Crystal; Space group; Case; Method; Result
Sc3MnS6; R3; substitutional Pb on the Sc site (site 1 of 3), 1 in 9; PBEsol; "average DOS within approximately ±0.4 eV of the Fermi level 0.295 states/eV per atom; degree of spin polarisation around EF 43.96 %; total magnetic moment per cell 11 μB; highest spin moment of any atom 3.727 μB"
YPdAuIn; F-43m; neutral antisite Au on the Pd sublattice, 32-atom cell; PBEsol; average DOS within approximately ±0.4 eV of the Fermi level 0.481 states/eV per atom
V2W7; P-3m1; Mo substituting for W (next to 1 V and 7 W), 1 in 28; PBEsol; average DOS within approximately ±0.4 eV of the Fermi level 0.441 states/eV per atom
La3SnSb2; Immm; neutral Sn vacancy defect, 30-atom cell; HSE06; average DOS within approximately ±0.4 eV of the Fermi level 0.355 states/eV per atom
MgLa2Zn3In4; C222; Ge substituting for In (site 2 of 3), 1 in 12; PBEsol; average DOS within approximately ±0.4 eV of the Fermi level 0.348 states/eV per atom
Nb6SnS8; P-3; neutral O interstitial, 30-atom cell; PBEsol; average DOS within approximately ±0.4 eV of the Fermi level 0.286 states/eV per atom
Nb5WC3; P3m1; -; HSE12s; average DOS within approximately ±0.4 eV of the Fermi level 0.299 states/eV per atom
BaMg6Ga4; P-6m2; neutral Ga vacancy defect (8-fold site), 33-atom cell; HSE06; average DOS within approximately ±0.4 eV of the Fermi level 0.282 states/eV per atom
Ba2MgAu4Ge3; C222; substitutional As on the Ge site (5-fold site), 1 in 9; HSE06; average DOS within approximately ±0.4 eV of the Fermi level 0.330 states/eV per atom
LaPd4P2; P42/mnm; substitutional C on the P site, 1 in 8; optB88-vdW; average DOS within approximately ±0.4 eV of the Fermi level 0.570 states/eV per atom
Ti3TaMo8; Immm; W substituting for Mo (next to 4 Mo, 1 Ta and 3 Ti), 1 in 24; r2SCAN+rVV10; average DOS within approximately ±0.4 eV of the Fermi level 0.735 states/eV per atom
ordered W0.5Mo0.5GeSi; Amm2; -; HSE06; average DOS within approximately ±0.4 eV of the Fermi level 0.086 states/eV per atom
AuCu5Sn4Bi2; P3m1; substitutional Si on the Bi site (next to 6 Cu), 1 in 6; r2SCAN; average DOS within approximately ±0.4 eV of the Fermi level 0.376 states/eV per atom
L12 Pt3Sn; Pm-3m; W substituting for Sn, 1 in 8; r2SCAN; average DOS within approximately ±0.4 eV of the Fermi level 0.426 states/eV per atom
TaNi14Zn; P4/mmm; -; r2SCAN; "average DOS within approximately ±0.4 eV of the Fermi level 0.962 states/eV per atom; degree of spin polarisation around EF -67.63 %; highest spin moment of any atom 0.989 μB"
Ta2MoVS8; Pmm2; neutral antisite S on the Ta sublattice (site 1 of 2), 24-atom cell; r2SCAN; "average DOS within approximately ±0.4 eV of the Fermi level 0.298 states/eV per atom; degree of spin polarisation around EF -16.14 %; total magnetic moment per cell 4.221 μB; highest spin moment of any atom 1.299 μB"